Simulation summary

Ca5Pd6In (space group Immm)
functional: r2SCAN
electric field gradient Vzz at In: -2.83 ×10²¹ V/m²
ηQ(In): 0.29
In quadrupolar coupling magnitude: 52.8 MHz
highest-frequency In NQR line: 8.75 MHz

YAu2Zn2 (space group I4/mmm)
functional: r2SCAN
wavelength of the dip in reflectivity: 500 nm
reflectance at the dip minimum: 47 %

La6RuBr10 (space group P-1), 99Ru Mössbauer spectrum
functional: r2SCAN+rVV10
isomer shift (IS) at the Ru site relative to Ru metal: 0.47 mm/s
Ru quadrupole interaction eQV_zz: 2.62 mm/s
electric field gradient Vzz at Ru: 33.9 ×10²¹ V/m²
ηQ(Ru): 0.07

Suzuki-type Li6MgBr8
functional: r2SCAN
pressure coefficient of the band gap dE_g/dP: 84.2 meV/GPa
computed band-gap deformation potential dE_g/d ln V: -2.09 eV
computed dE_g^dir/d ln V: -2.09 eV
bulk modulus of elasticity: 24.8 GPa

PbMoP2O8 (space group C2/c)
functional: r2SCAN+U shifted to the HSE06 gap
long-wavelength limit of the optical refractive index n∞: 2.13
ion-clamped dielectric constant: 4.52
refractive index at 589 nm: 2.49
Δn(λ → ∞): 0.707
double refraction for 589 nm light: 1.605
direct absorption onset at α = 1 μm⁻¹: 1.89 eV

C13H22B2N2Zn (space group P-1)
functional: r2SCAN+rVV10
elastic tensor component C11: 11.3 GPa
elastic tensor component C12: 8.5 GPa
elastic tensor component C13: 11.3 GPa
elastic tensor component C22: 19.3 GPa
elastic tensor component C23: 4.6 GPa
elastic tensor component C33: 32.8 GPa

PbHfGe2O7 (space group C2)
functional: r2SCAN
density-of-states mass of conduction electrons: 1.9 m₀
300 K effective density of conduction-band states NC: 6.6e+19 cm⁻³
energy separation to the next conduction band: 0.96 eV
mh*: 2.5 m₀
mh* (DOS): 4.6 m₀
effective density of states for holes at T = 300 K: 2.4e+20 cm⁻³

CaY5N6 (space group C2/m)
functional: r2SCAN
real part of the dielectric function at 633 nm: 5.2
Im(ε) at 633 nm: 3.9

Sc4SnBiTe2 (space group P2/m)
functional: r2SCAN+rVV10
density of electronic states at εF: 0.30 per eV per atom

HfTa2Nb2 (space group R-3m)
functional: r2SCAN
plasma frequency: 5.22 eV
Fermi velocity vF (rms): 3.66 ×10⁵ m/s
product of electrical resistivity ρ and carrier mean free path λ: 7.38 ×10⁻¹⁶ Ω m²
minimum unscreened plasma frequency: 4.85 eV
ωp,max: 5.40 eV
ρ0λ along the best axis: 6.95 ×10⁻¹⁶ Ω m²

HfNbSi (space group P4/nmm)
functional: r2SCAN
Hf 5d PDOS at EF (states/eV/Hf atom): 0.52
Nb 4d PDOS at EF (states/eV/Nb atom): 0.52
Si 3p PDOS at EF (states/eV/Si atom): 0.097

Y2Pt4Al3Ge (space group P-4m2)
functional: r2SCAN
Ge 4s orbital occupancy per atom: 1.3
barycentre of the filled part of the Ge 4s band referenced to the Fermi energy: -9.54 eV
Ge 4p orbital occupancy per atom: 2.9
barycentre of the filled part of the Ge 4p band referenced to the Fermi energy: -4.06 eV

Na5NpTe4 (space group Immm)
functional: r2SCAN+rVV10
density-of-states mass of conduction electrons: 12 m₀
300 K effective density of conduction-band states NC: 1e+21 cm⁻³
energy distance to the next-lowest conduction band with the same spin orientation: 0.02 eV
mh*: 3.7 m₀
mh* (DOS): 7.3 m₀
effective density of states for holes at T = 300 K: 4.9e+20 cm⁻³

Tl2CeSb2S6 (space group C2/m)
functional: r2SCAN + spin-orbit coupling
valence-band spin splitting: 0.00 meV
linear-in-k valence-band spin-splitting parameter: 0.00 eV Å
conduction-band spin splitting: 0.00 meV
conduction-band spin-splitting coefficient α: 0.00 eV Å

LuOAt (space group P4/nmm)
functional: r2SCAN+rVV10
At 6p orbital occupancy per atom: 5.3
normalized first moment of the occupied At 6p projected density of states about the VBM: -1.98 eV

PBr5 (space group Pbcm)
functional: r2SCAN+rVV10 shifted to the HSE06 gap
long-wavelength limit of the optical refractive index n∞: 2.26
ion-clamped dielectric constant: 5.13
refractive index at 589 nm: 2.55
Δn(λ → ∞): 0.088
double refraction for 589 nm light: 0.157
constringence: 4.1